Within r2SCAN+rVV10, Li2BaAs2 (space group I4/mmm) is found to have a calculated minimum vertical gap between the valence and conduction bands of 0.78 eV.
Na$_{2}$S (space group No. 160) was studied in HSE06, where its calculated minimum vertical gap between the valence and conduction bands equals 3.31 eV.